Computed values

crystal	theory	remark	result
single Rh adatom at an A-type step on Rh(111) with Ni in every other edge site	transition-state theory on r2SCAN+rVV10 with PBEsol's prefactor	this method missed its lab check on barriers; the slab's magnetism may be an artefact; the added element's arrangement is assumed	k$_{terrace}$ per path for hopping (T = 25 °C) 4.8e+09 s⁻¹; k$_{terrace}$ per path for hopping (T = 100 °C) 1.7e+10 s⁻¹; k$_{terrace}$ per path for hopping (T = 250 °C) 7e+10 s⁻¹
W adatom at a close-packed Cu(100) step	transition-state theory on r2SCAN+rVV10	this method missed its lab check on barriers; the adatom is metastable, as it's lower once it enters or rearranges the surface; functionals disagree on its spin; the prefactor is assumed, and may be tenfold off	k$_{terrace}$ per path for hopping (T = 25 °C) 600 s⁻¹; k$_{terrace}$ per path for hopping (T = 100 °C) 50000 s⁻¹; k$_{terrace}$ per path for hopping (T = 250 °C) 7.9e+06 s⁻¹; k$_{terrace}$ per path for hopping (T = 400 °C) 1.3e+08 s⁻¹